DFT results

- cubic BaO6SrTiZr (space group No. 216): rigid-ion Morse (force field) (remark: doubtful: the cell and its end members may not have kept one structure) energy relative to the composition-weighted average of Ba2ZrTiO6 and Sr2ZrTiO6 in their Fm-3m forms 3.162 meV/atom